Computed values

At the r2SCAN level, an In atom (bonded to 5 O; 2.00 Å from the defect) at an O vacancy (charge +2; the missing O was bonded to 1 In and 3 Zn; nearest metals In at 2.0 Å, Zn at 2.4 Å, Zn at 2.4 Å, Zn at 2.5 Å and Zn at 3.1 Å) in a-InGaZnO (In:Ga:Zn = 1:1:4) (remark: such values missed their lab check, which had only other elements; a learned potential made the glass) shows a C_Q(¹¹⁵In) of 105 MHz and an EFG asymmetry parameter η of 0.53. At the HSE06 on r²SCAN geometries level, an In atom (neighbours O at 2.14, 2.17, 2.19, 2.24, 2.25 and 2.36 Å; nearest metal In at 3.13 Å; 2.77 Å from the defect) at interstitial H (charge +1; as a hydroxyl; nearest metals Zn at 2.3 Å, Zn at 2.4 Å, In at 2.4 Å, Zn at 2.4 Å and In at 2.8 Å) in amorphous In-Zn oxide (In:Zn = 1:2) (remark: such values missed their lab check, which had only other elements; a learned potential made the glass; the sign means little, as η is near 1) shows a C_Q(¹¹⁵In) of 166 MHz and an EFG asymmetry parameter η of 0.94. According to HSE06 on r²SCAN geometries, an In atom (bonded to 6 O at 2.08 to 2.28 Å) in amorphous In-Ga-Zn oxide (In:Ga:Zn = 1:3:6) (defect-free, quenched sample 2) (remark: such values missed their lab check, which had only other elements; a learned potential made the glass) has a C_Q(¹¹⁵In) of 121 MHz. According to LAK on r²SCAN geometries, an In atom (neighbours O at 2.12, 2.12, 2.14, 2.14 and 2.16 Å; nearest metal Zn at 3.07 Å; 2.2 Å from the defect) at an O vacancy (charge +2; the missing O was bonded to 2 In and 1 Ga; nearest metals In at 2.2 Å, Ga at 2.3 Å, In at 2.6 Å, In at 3.0 Å and Ga at 3.4 Å) in amorphous In-Ga-Zn oxide (In:Ga:Zn = 3:2:1) (remark: such values missed their lab check, which had only other elements; a learned potential made the glass) has a C_Q(¹¹⁵In) of 256 MHz and an EFG asymmetry parameter η of 0.56. According to HSE06 on r²SCAN geometries, an In atom (bonded to 5 O at 2.12 to 2.15 Å) in amorphous In-Zn oxide (In:Zn = 2:1) (defect-free, quenched sample 2) (remark: such values missed their lab check, which had only other elements; a learned potential made the glass) has a C_Q(¹¹⁵In) of -123 MHz. At the r2SCAN level, an In atom (bonded to 6 O at 2.09 to 2.31 Å) in a-InGaZnO (In:Ga:Zn = 1:1:2) (defect-free quenched configuration #3) (remark: such values missed their lab check, which had only other elements; a learned potential made the glass) shows a C_Q(¹¹⁵In) of -204 MHz and an EFG asymmetry parameter η of 0.78. According to r2SCAN, an In atom (bonded to 5 O; to 6 O without the defect; 2.64 Å from the defect) at an O vacancy (charge 0; the missing O was bonded to 2 In, 1 Ga and 1 Zn; nearest metals Ga at 2.0 Å, Zn at 2.5 Å, In at 2.6 Å, In at 2.9 Å and Zn at 3.3 Å) in amorphous InGaZnO4 of low density (4.75 g/cm³) (remark: such values missed their lab check, which had only other elements; a learned potential made the glass) has a C_Q(¹¹⁵In) of 268 MHz and an EFG asymmetry parameter η of 0.21. At the LAK on r²SCAN geometries level, an In atom (neighbours O at 2.06, 2.26, 2.30, 2.37 and 2.40 Å; H at 1.73 Å; nearest metal Ga at 2.94 Å; 1.73 Å from the defect) at an O vacancy holding one H (charge +1; as H on metal; the missing O was bonded to 4 In; nearest metals In at 2.1 Å, In at 2.2 Å, In at 2.3 Å, In at 3.0 Å and Ga at 3.3 Å) in In-Ga-O in the amorphous phase (In:Ga at. ratio 3:1) (remark: such values missed their lab check, which had only other elements; a learned potential made the glass) shows a C_Q(¹¹⁵In) of -508 MHz and an EFG asymmetry parameter η of 0.30.